Simulation summary

Compound & Symmetry & Case & Theory & Work function φ [eV] \\
\hline
SmGdCrNiSi4 & Pmmn & (101) surface & DFT (r2SCAN) & 3.12 \\